DFT results

With LDA, we obtain for B5NAs4 (space group Imm2, No. 44) an electron effective mass m* of 0.39 m_0.
Calculations on MgYNO (space group P4/mmm, No. 123) with LDA yield an electron effective mass m* of 0.22 m_0.
Calculations on Rb2SrSn2Se4 (space group C2/m, No. 12) with r²SCAN yield an electron effective mass m* of 0.33 m_0.
Calculations on CdY4Se7 (space group Cm, No. 8) with PBEsol+U yield an electron effective mass m* of 0.63 m_0.
With GGA-PBEsol, we obtain for GaAl2P2N (space group Imm2, No. 44) an electron effective mass m* of 0.21 m_0.
With r2SCAN+rVV10, we obtain for Mg2HgZn5Te8 (space group P3m1, No. 156) an electron effective mass m* of 0.11 m_0.
Calculations on Pb4CdTe3Se2 (space group C2/m, No. 12) with r²SCAN yield an electron effective mass m* of 0.19 m_0.
With vdW-DF3-opt1, we obtain for SiAsS (space group P-1, No. 2) an electron effective mass m* of 0.44 m_0.
With LDA, we obtain for Rb3VSe4 (space group I-43m, No. 217) an electron effective mass m* of 0.96 m_0.
With r²SCAN, we obtain for Rb4Li4TeSe3 (space group I4mm, No. 107) an electron effective mass m* of 0.28 m_0.
Calculations on PbZn3TeSeS2 (space group Pm, No. 6) with GGA-PBEsol yield an electron effective mass m* of 0.32 m_0.
With r²SCAN, we obtain for BaTiP2O8 (space group P-3m1, No. 164) (remark: doubtful) an electron effective mass m* of 1.29 m_0.